When monoclinic Y4CoSe2S (P2/m) is calculated with HSE, the computed band gap is 0.00 eV.
We ran r²SCAN on Y4Mg2C (Cmmm) and found that its computed band gap is 0.00 eV.
We ran HSE on monoclinic C6H4Br2O (P2_1/c) and found that its computed band gap is 4.62 eV.
We ran HSE on monoclinic Cs3TlCl6 (P2_1/c) and found that its computed band gap is 3.91 eV.